Calculated properties

## TiVO4 (space group C2/m), at 300 K
r2SCAN+U results
upper cut-off frequency enclosing 50% of the integrated spectral thermal conductivity κ(ω): 76 cm⁻¹
upper cut-off frequency enclosing 90% of the integrated spectral thermal conductivity κ(ω): 297 cm⁻¹

## LaMgAuP2 (space group #156), free carriers (electrons)
r2SCAN with spin–orbit coupling results
remark: The undoped crystal's own electrons and holes change the coefficient by 10 μV/K or more up to 10¹⁸ per cm³ at 600 K and up to 10¹⁹ at 900 K, and the second set's often at heavier doping and lower temperature too. Those values hang on the gap, and on giving electrons and holes the same relaxation time. r2SCAN usually makes a gap too narrow. HSE06 gives these bands a gap of 0.81 eV
(S²σ/τ)_max at T = 300 K: 15 ×10¹⁰ W/(m K² s)
(S²σ/τ)_max at T = 600 K: 35 ×10¹⁰ W/(m K² s)
(S²σ/τ)_max at T = 900 K: 59 ×10¹⁰ W/(m K² s)

## Ca3Gd4O9 (space group R3)
r2SCAN and HSE06 results
highest polar LO phonon frequency: 644 cm⁻¹

## Cs2PdSb2 (space group #63)
HSE06 with spin–orbit coupling results
n_i(600 K): 2.1e+15 per cm³
n_i(900 K): 2.1e+17 per cm³